Computed values

[PBEsol] Ag3TeSeS2F (Cm, #8): enthalpy of formation = -0.3 eV/atom
[PBEsol] ordered In0.6Al0.4As (C2/m, #12): enthalpy of formation = -0.1 eV/atom